Formula	Symmetry	Case	Functional	Remark	Initial-state Si 2p BE shift vs. pristine bulk (one atom, 2.4 Å from defect center) [eV]	Initial-state Si 2p BE shift vs. pristine bulk (one atom, 2.5 Å from defect center) [eV]	Initial-state Si 2p BE shift vs. pristine bulk (one atom, 2.9 Å from defect center) [eV]	Initial-state Si 2p BE shift vs. pristine bulk (one atom, 3.6 Å from defect center) [eV]	Initial-state Si 2p BE shift vs. pristine bulk (one atom, 3.7 Å from defect center) [eV]	Initial-state Si 2p BE shift vs. pristine bulk (one atom, 3.9 Å from defect center) [eV]
4H-silicon carbide	P6_3mc, No. 186	carbon–aluminum defect pair (C(i)–Al(Si)), 4H polytype, -1 charge state, Si site with 4 C neighbors at 1.88–1.89 Å and C site with 4 Si neighbors at 1.88–1.90 Å	r2SCAN meta-GGA	such values missed their lab check; the frozen core may make Si's shifts 10 to 20% too large	-0.54	-0.75	-0.73	-0.32	-0.44	-0.43